Calculated properties

r2SCAN+rVV10 gives K2PtTe2 (Immm) a distance to the next valence band of 0.14 eV.
DFT-r2SCAN gives CuNbO3 (P2_1/c) a distance to the next valence band of 0.00 eV.
DFT-r2SCAN gives FrLaNb2O7 (P4/mmm) a distance to the next valence band of 0.00 eV.
DFT-r2SCAN gives K2MgSnO4 (I-4) a distance to the next valence band of 0.00 eV.
r2SCAN+rVV10 gives Tl3AsSe4 (Pnma) a distance to the next valence band of 0.00 eV.
DFT-r2SCAN predicts that Ba2Zn2As2O (C2/m) has a distance to the next valence band of 0.00 eV.
DFT-r2SCAN gives Cs2HgF4 (I4/mmm) a distance to the next valence band of 0.09 eV.
DFT-r2SCAN predicts that BaCa2(PO4)2 (R-3) has a distance to the next valence band of 0.00 eV.
DFT-r2SCAN predicts that InAsO4 (Pnma) has a distance to the next valence band of 0.00 eV.
DFT-r2SCAN gives Cs2NaPrF6 (Fm-3m) a distance to the next valence band of 0.00 eV.
r2SCAN+rVV10 predicts that K2HfSe3 (C2/m) has a distance to the next valence band of 0.00 eV.
DFT-r2SCAN predicts that Y3AuS6 (P-1) has a distance to the next valence band of 0.02 eV.
DFT-r2SCAN gives CaCd2TeO6 (P21/c) a distance to the next valence band of 0.00 eV.
DFT-r2SCAN gives Ag2BiF5 (Pnma) a distance to the next valence band of 0.00 eV.